Computed values

formula, space group, case, method, remark, result
SrAuBiSe3(010) surface, P21/m, 12.2 Å film, DFT (r2SCAN), -, surface formation energy 0.32 J/m²
Y2ZrIr3, P63/mmc, -, PET-OMat-S (machine-learned potential), without LO-TO splitting, ω_max(Γ) 233 cm⁻¹
Li5CuO4, P-1, -, r2SCAN+D3(BJ), -, volume per atom 8.5 Å³ per atom
Al2SnTe, I-42d, -, hybrid DFT (HSE06), doubtful, me* 0.18 m_e
Au2Ag, I4/mmm, "neutral B interstitial, 27-atom cell, Ag-rich", SevenNet-l3i5 (machine-learned potential), -, formation enthalpy 1.12 eV
Li2Cu2TiS4(001) surface, I-42m, 16.8 Å film, HISS, -, theoretical minimum vertical band gap 3.301 eV
Y3NiCu2Al3(10-10) surface, P-62m, 6.0 Å film, hybrid DFT (HSE06), -, work function 2.73 eV
RbCrC2O6, R-3, "B substituting for C, 1 in 8", DFT (PBEsol), -, theoretical widest DOS gap near the Fermi level EF 1.515 eV; theoretical energy separation between the highest filled and lowest empty states 0.087 eV
Hf2CSe, P63/mmc, "neutral Hf vacancy, 32-atom cell, from the pure elements", TM, doubtful: it includes the strain energy of another functional's geometry, formation enthalpy 4.23 eV
VAu8(001) surface, I4/mmm, 4.0 Å film, SevenNet-0 (machine-learned potential), not the ground state, surface formation energy 0.90 J/m²
Ba2SnBiO6, Fm-3m, "neutral Sn vacancy, 40-atom cell", DFT (PBEsol), -, density of electronic states g(E) within roughly 0.4 eV on either side of the Fermi level 0.137 states/eV per atom
TiW2NbO8, Pmm2, "Sc atom occupying a W lattice site (site 2 of 2), 1 in 4", DFT (PBEsol), -, density of electronic states g(E) within roughly 0.4 eV on either side of the Fermi level 0.383 states/eV per atom
Ca5Pd2, C2/c, -, DFT (PBEsol), -, density of electronic states g(E) within roughly 0.4 eV on either side of the Fermi level 0.587 states/eV per atom
AgZn2AlO4, I-42m, "F atom occupying an O lattice site, 1 in 20", hybrid DFT (HSE06), -, theoretical widest DOS gap near the Fermi level EF 1.682 eV; theoretical energy separation between the highest filled and lowest empty states 0.000 eV
TaWMo2, Imm2, -, TM, doubtful: it includes the strain energy of another functional's geometry, ΔEf -0.12 eV/atom
CaTiF6(001) surface, Fm-3m, 4.1 Å film, GW (G0W0 from PBEsol), -, theoretical minimum vertical band gap 10.52 eV